Calculated properties

| Formula | Symmetry | System | Method | Remark | Result |
|---|---|---|---|---|---|
| FeRh2Ge | - | (100)-cut slab, approximately 8 Å thick, indexed in the ordered unit cell, with Mn on the outermost Fe sites | HSE12 | - | density of states within about 0.2 eV of the Fermi level 0.315 states/eV per atom; spin polarisation near the Fermi level 0.55 %; largest spin moment on one atom 4.528 μB |
| InAsO4 | #141 | neutral missing In atom, 36-atom supercell | PBEsol | doubtful | net spin moment of the cell 2.997 μB |
| ordered GaP0.5As0.5 | - | (0001)-cut slab, thickness ≈ 13 Å, In substituted for the outermost Ga | WC | - | density of states within about 0.2 eV of the Fermi level 0.710 states/eV per atom |
| Hf2TaSe6 | R-3 | - | rVV10 | - | volume 24.6 Å³/atom |
| Hf2ZrTiSe8 | #12 | - | PET-OMAD-S+D3(BJ) (machine-learned potential) | - | formation energy -1.25 eV/atom |
| Hf2Zr3SSe9 | #8 | - | rev-vdW-DF2 | - | volume 24.8 Å³/atom |
| MgSc2In | #12 | - | LDA | - | density of states within about 0.4 eV of the Fermi level 0.909 states/eV per atom |
| Mg3Pb5S8 | #38 | Ga substituting for Mg (site 1 of 2), sublattice concentration 1/6 | r2SCAN | - | substitution energy 2.76 eV |
| IrPtGe | #216 | Pd substituting for Pt, sublattice concentration 1/8 | rVV10 | - | density of states within about 0.4 eV of the Fermi level 0.347 states/eV per atom |
| Ca5Zn4Ge | - | (110) film, about 10 Å thick (on the ordered crystal's own axes), with Sr for the outermost Ca | PBEsol | - | mean distance to the nearest neighbour 3.039 Å; height between the outermost atoms 8.645 Å; distance from a replaced site to the nearest atom of the rest of the film 3.115 Å |
| MgLaPd4In2 | #166 | - | r2SCAN | - | volume 19.6 Å³/atom |
| (100) Sr2MgRhO6 surface | #87 | film 5.5 angstroms in thickness | PBEsol | not the ground state | net magnetic moment 0.29 μB/atom |
| ScHCl | #166 | neutral interstitial Cl, 24-atom supercell | vdW-DF3-opt2 | - | density of states within about 0.4 eV of the Fermi level 0.335 states/eV per atom |
| MgHg2Zn2Te5 | I-4m2 | (100) surface, 8.9 Å film | PBEsol+D3 | - | electron affinity 3.87 eV |
| Ti3Mo5 | C2/m | (010) surface, 4.5 Å film | r2SCAN+D3(BJ)-ATM | - | surface energy 2.84 J/m2 |
| MnS2 | #6 | neutral H in an interstitial position, 24-atom supercell | rVV10 | - | largest shift of a host atom 0.435 Å |